DFT results

a-SiO2/(B,Sn)Ox/a-HfO2 (B:Sn = 50:50 in the interlayer); DFT-r2SCAN (remark: a learned potential made the glass); ΔVT -0.139 V; additional thickness 2.51 Å; formation energy E_f per cation (crystalline oxide reference) 0.549 eV
a-SiO2/(Sm,Dy)Ox/a-HfO2 (Sm:Dy = 75:25 in the interlayer); DFT-r2SCAN (remark: a learned potential made the glass); ΔVT -0.365 V; additional thickness 2.74 Å; formation energy E_f per cation (crystalline oxide reference) -0.201 eV
a-SiO2/(Ga,W)Ox/a-HfO2 (Ga:W = 75:25 in the interlayer); DFT-r2SCAN (remark: a learned potential made the glass); ΔVT 0.185 V; additional thickness 2.66 Å; formation energy E_f per cation (crystalline oxide reference) 0.264 eV
a-SiO2/(Sc,Y)Ox/a-HfO2 (Sc:Y = 50:50 in the interlayer); DFT-r2SCAN (remark: a learned potential made the glass); ΔVT -0.287 V; additional thickness 2.34 Å; formation energy E_f per cation (crystalline oxide reference) 0.103 eV
a-SiO2/(Ca,U)Ox/a-HfO2 (Ca:U = 75:25 in the interlayer); DFT-r2SCAN (remark: a learned potential made the glass); ΔVT -0.743 V; additional thickness 2.50 Å; formation energy E_f per cation (crystalline oxide reference) -0.522 eV
a-SiO2/(Ac,Be)Ox/a-HfO2 (Ac:Be = 50:50 in the interlayer); DFT-r2SCAN (remark: a learned potential made the glass); ΔVT -0.331 V; additional thickness 2.19 Å; formation energy E_f per cation (crystalline oxide reference) -0.256 eV
amorphous SiO2/HfO2 with an oxide layer of 50% P and 50% Sc; DFT-r2SCAN (remark: a learned potential made the glass); ΔVT -0.244 V; additional thickness 3.01 Å; formation energy E_f per cation (crystalline oxide reference) -0.423 eV
a-SiO2/(Ta,C)Ox/a-HfO2 (Ta:C = 75:25 in the interlayer); DFT-r2SCAN (remark: a learned potential made the glass); ΔVT -0.444 V; additional thickness 3.44 Å; formation energy E_f per cation (crystalline oxide reference) 0.188 eV
a-SiO2/(Ta,B)Ox/a-HfO2 (Ta:B = 75:25 in the interlayer); DFT-r2SCAN (remark: a learned potential made the glass); ΔVT -0.189 V; additional thickness 3.08 Å; formation energy E_f per cation (crystalline oxide reference) 0.179 eV
a-SiO2/(W,Gd)Ox/a-HfO2 (W:Gd = 75:25 in the interlayer); DFT-r2SCAN (remark: a learned potential made the glass); ΔVT -0.149 V; additional thickness 3.98 Å; formation energy E_f per cation (crystalline oxide reference) -0.094 eV
a-SiO2/(Sc,Ce)Ox/a-HfO2 (Sc:Ce = 75:25 in the interlayer); DFT-r2SCAN (remark: a learned potential made the glass); ΔVT -0.297 V; additional thickness 2.33 Å; formation energy E_f per cation (crystalline oxide reference) 0.305 eV
a-SiO2/(Sr,Tc)Ox/a-HfO2 (Sr:Tc = 50:50 in the interlayer); DFT-r2SCAN (remark: a learned potential made the glass); ΔVT -0.829 V; additional thickness 4.20 Å; formation energy E_f per cation (crystalline oxide reference) -0.899 eV
a-SiO2/(Ta,Ce)Ox/a-HfO2 (Ta:Ce = 75:25 in the interlayer); DFT-r2SCAN (remark: a learned potential made the glass); ΔVT -0.377 V; additional thickness 3.25 Å; formation energy E_f per cation (crystalline oxide reference) 0.268 eV
a-SiO2/(Th,Ta)Ox/a-HfO2 (Th:Ta = 75:25 in the interlayer); DFT-r2SCAN (remark: a learned potential made the glass); ΔVT -0.427 V; additional thickness 3.22 Å; formation energy E_f per cation (crystalline oxide reference) 0.467 eV
a-SiO2/(Cs,V)Ox/a-HfO2 (Cs:V = 50:50 in the interlayer); DFT-r2SCAN (remark: a learned potential made the glass); ΔVT -1.32 V; additional thickness 3.79 Å; formation energy E_f per cation (crystalline oxide reference) -1.51 eV
a-SiO2/(Al,B)Ox/a-HfO2 (Al:B = 50:50 in the interlayer); DFT-r2SCAN (remark: a learned potential made the glass); ΔVT 0.003 V; additional thickness 2.06 Å; formation energy E_f per cation (crystalline oxide reference) 0.246 eV
a-SiO2/(C,Al)Ox/a-HfO2 (C:Al = 75:25 in the interlayer); DFT-r2SCAN (remark: a learned potential made the glass); ΔVT -0.354 V; additional thickness 3.41 Å; formation energy E_f per cation (crystalline oxide reference) 0.011 eV
a-SiO2/(P,Sr)Ox/a-HfO2 (P:Sr = 75:25 in the interlayer); DFT-r2SCAN (remark: a learned potential made the glass); ΔVT -0.526 V; additional thickness 3.51 Å; formation energy E_f per cation (crystalline oxide reference) -1.21 eV
amorphous SiO2/HfO2 with a dipole layer of Ca oxide; DFT-r2SCAN (remark: a learned potential made the glass); ΔVT -0.842 V; additional thickness 2.06 Å; formation energy E_f per cation (crystalline oxide reference) -0.651 eV
a-SiO2/(Eu,Ta)Ox/a-HfO2 (Eu:Ta = 75:25 in the interlayer); DFT-r2SCAN (remark: a learned potential made the glass); ΔVT -0.436 V; additional thickness 2.86 Å; formation energy E_f per cation (crystalline oxide reference) -0.102 eV
amorphous SiO2/HfO2 with an oxide layer of 75% Ba and 25% Lu; DFT-r2SCAN (remark: a learned potential made the glass); ΔVT -1.09 V; additional thickness 2.91 Å; formation energy E_f per cation (crystalline oxide reference) -1.17 eV
amorphous SiO2/HfO2 with an oxide layer of 75% Sc and 25% Te; DFT-r2SCAN (remark: a learned potential made the glass); ΔVT -0.342 V; additional thickness 2.44 Å; formation energy E_f per cation (crystalline oxide reference) 0.062 eV
a-SiO2/(Al,Sr)Ox/a-HfO2 (Al:Sr = 50:50 in the interlayer); DFT-r2SCAN (remark: a learned potential made the glass); ΔVT -0.576 V; additional thickness 2.22 Å; formation energy E_f per cation (crystalline oxide reference) -0.547 eV
a-SiO2/(Ti,Zr)Ox/a-HfO2 (Ti:Zr = 75:25 in the interlayer); DFT-r2SCAN (remark: a learned potential made the glass); ΔVT 0.048 V; additional thickness 2.50 Å; formation energy E_f per cation (crystalline oxide reference) 0.223 eV
a-SiO2/(Ac,Zr)Ox/a-HfO2 (Ac:Zr = 75:25 in the interlayer); DFT-r2SCAN (remark: a learned potential made the glass); ΔVT -0.520 V; additional thickness 3.19 Å; formation energy E_f per cation (crystalline oxide reference) -0.444 eV
a-SiO2/(Y,Ge)Ox/a-HfO2 (Y:Ge = 75:25 in the interlayer); DFT-r2SCAN (remark: a learned potential made the glass); ΔVT -0.322 V; additional thickness 2.60 Å; formation energy E_f per cation (crystalline oxide reference) -0.008 eV
a-SiO2/(Be,Ba)Ox/a-HfO2 (Be:Ba = 75:25 in the interlayer); DFT-r2SCAN (remark: a learned potential made the glass); ΔVT -0.409 V; additional thickness 1.63 Å; formation energy E_f per cation (crystalline oxide reference) -0.132 eV
a-SiO2/(Pr,Sc)Ox/a-HfO2 (Pr:Sc = 50:50 in the interlayer); DFT-r2SCAN (remark: a learned potential made the glass); ΔVT -0.408 V; additional thickness 2.50 Å; formation energy E_f per cation (crystalline oxide reference) -0.144 eV
a-SiO2/(Nb,Y)Ox/a-HfO2 (Nb:Y = 75:25 in the interlayer); DFT-r2SCAN (remark: a learned potential made the glass); ΔVT -0.268 V; additional thickness 3.16 Å; formation energy E_f per cation (crystalline oxide reference) -0.033 eV
a-SiO2/(Ga,Sc)Ox/a-HfO2 (Ga:Sc = 50:50 in the interlayer); DFT-r2SCAN (remark: a learned potential made the glass); ΔVT -0.052 V; additional thickness 2.08 Å; formation energy E_f per cation (crystalline oxide reference) 0.263 eV
a-SiO2/(Li,Be)Ox/a-HfO2 (Li:Be = 75:25 in the interlayer); DFT-r2SCAN (remark: a learned potential made the glass); ΔVT -0.697 V; additional thickness 0.983 Å; formation energy E_f per cation (crystalline oxide reference) -0.388 eV
amorphous SiO2/HfO2 with a dipole layer of In oxide; DFT-r2SCAN (remark: a learned potential made the glass); ΔVT -0.026 V; additional thickness 2.37 Å; formation energy E_f per cation (crystalline oxide reference) 0.322 eV